Simulation summary

dissociation of adsorbed N2H4 into 2 adsorbed NH2 on Mo(321) at a Cl precoverage of 7.2 nm⁻², supercell area of 1.11 nm² by harmonic transition-state theory on r²SCAN+rVV10//rev-vdW-DF2 (remark: the same calculation in rev-vdW-DF2 missed its lab check on clean surfaces' barriers) → base-10 logarithm of the forward reaction rate constant in s⁻¹ at 200 °C 7.5, base-10 logarithm of the forward reaction rate constant in s⁻¹ at 300 °C 8.6, base-10 logarithm of the forward reaction rate constant in s⁻¹ at 400 °C 9.3, lg(k_rev/s⁻¹) at 300 °C, site-normalised, unit coverages -17.8
the reaction CCHCHCC* → CCHCHC* + C* on Ir(100) by harmonic transition-state theory on RPBE//rev-vdW-DF2 → base-10 logarithm of the forward reaction rate constant in s⁻¹ at 200 °C -0.1, base-10 logarithm of the forward reaction rate constant in s⁻¹ at 300 °C 2.3, base-10 logarithm of the forward reaction rate constant in s⁻¹ at 400 °C 4.0, lg(k_rev/s⁻¹) at 300 °C, site-normalised, unit coverages -2.6
elementary step Co(CO)3* + * → Co(CO)2* + CO* on Si-terminated CoSi2(111) by harmonic transition-state theory on r²SCAN+rVV10//rev-vdW-DF2 (remark: the same calculation in rev-vdW-DF2 missed its lab check on barriers; the barrier may be far too high, as the top wasn't joined to the reactant; no saddle, as the path falls straight to the products) → base-10 logarithm of the forward reaction rate constant in s⁻¹ at 200 °C 10.1, base-10 logarithm of the forward reaction rate constant in s⁻¹ at 300 °C 10.5, base-10 logarithm of the forward reaction rate constant in s⁻¹ at 400 °C 10.8, lg(k_rev/s⁻¹) at 300 °C, site-normalised, unit coverages -1.2
reaction Rh(C2H4)2(Cp)* → Rh(C2H4)2* + (Cp)* on Rh(211) precovered with 7.3 CO per nm², supercell area of 1.78 nm² by harmonic transition-state theory on optB88-vdW//rev-vdW-DF2 (remark: the same calculation in rev-vdW-DF2 missed its lab check on clean surfaces' barriers; an adsorbate's ring lies on the surface, and has nearly left its metal; an adsorbed state may be short-lived; only an estimate, as no saddle converged; may be too fast, as any rise to the separated fragments isn't counted) → base-10 logarithm of the forward reaction rate constant in s⁻¹ at 200 °C 13.0, base-10 logarithm of the forward reaction rate constant in s⁻¹ at 300 °C 13.1, base-10 logarithm of the forward reaction rate constant in s⁻¹ at 400 °C 13.1
reaction Cu(iPr-amd)* → Cu(CH3CH(CH2)NC(CH3)NCH(CH3)CH3)* + H* on Al-terminated θ-CuAl2(001) precovered with 2.7 CH3CH(CH2)CH3 per nm², 1.83 nm² cell, iPr-amd: N,N'-diisopropylacetamidinate by harmonic transition-state theory on RPBE//rev-vdW-DF2 (remark: the surface itself rearranges; the layer rearranges into a lower form than its reference; counts from the reactant's rearranged layer; the search may have missed a lower arrangement of the layer; may be too fast, as any rise to the separated fragments isn't counted) → base-10 logarithm of the forward reaction rate constant in s⁻¹ at 200 °C -5.9, base-10 logarithm of the forward reaction rate constant in s⁻¹ at 300 °C -2.7, base-10 logarithm of the forward reaction rate constant in s⁻¹ at 400 °C -0.4
CH3CH(CH3)OH(ads) → CH3C(CH3)OH(ads) + H(ads) on acetylacetonate-covered Ru(0001) (2.5 ligands/nm²), 1.59 nm² cell, acac: acetylacetonate by harmonic transition-state theory on rev-vdW-DF2 (remark: this method missed its lab check on clean surfaces' barriers; the barrier may be too high, as the path starts above the reactants' lowest state; may be too fast, as any rise to the separated fragments isn't counted) → base-10 logarithm of the forward reaction rate constant in s⁻¹ at 200 °C -0.8, base-10 logarithm of the forward reaction rate constant in s⁻¹ at 300 °C 1.6, base-10 logarithm of the forward reaction rate constant in s⁻¹ at 400 °C 3.3, log10(sr) at 300 °C, with sr the reactive sticking coefficient without blocking by the layer -9.0